Calculated properties

Q: What does DFT (r2SCAN) give for a (010) slab of AuGaS2 (space group Cc) (8.4 Å thick film)?
A: The conduction band minimum below the vacuum level is 3.96 eV.

Q: What does hybrid DFT (HSE06) give for N at the O position (N_O) (site 2 of 3) in NaLi2AsO4 (space group Pmn2_1) (1 in every 16 substituted)?
A: The unit-cell parameter a is 6.938 angstrom, the length of lattice vector b is 5.245 angstrom, the unit cell dimension c is 5.115 angstrom, the mean dopant–nearest-neighbour distance is 1.772 angstrom and the change in cell volume per atom is 0.912 %.

Task: estimate the hybrid DFT (HSE06) result for BeZnTe2 (space group P3m1).
Answer: computed E_gap 2.52 eV

Q: What does hybrid DFT (HSE06) give for a (11-20) slab of Pt2PdNi3 (space group P3m1) (6.7 Å thick film)?
A: The computed E_gap is 0.00 eV.

Q: What does hybrid DFT (HSE06) give for a (100) slab of Nb2Pd (space group Fmmm) (9.0 Å thick film)?
A: The workfunction is 3.82 eV.

Q: What does DFT (r2SCAN) give for the (10-11) surface of Ta6Al7 (space group R-3m) (8.7 Å film)?
A: The D(E) averaged from about 0.2 eV below to about 0.2 eV above EF is 0.577 states/eV per atom.

Q: What does DFT (LDA) give for a (100) slab of ferruccite (NaBF4) (3.4 Å thick film) (remark: doubtful: it includes the strain energy of another functional's geometry)?
A: The surface energy σ is 0.22 J m⁻².

Task: estimate the DFT-PBEsol result for a (111) slab of Ir2Si (space group Fm-3m) (12.9 Å thick film).
Answer: computed E_gap 0.00 eV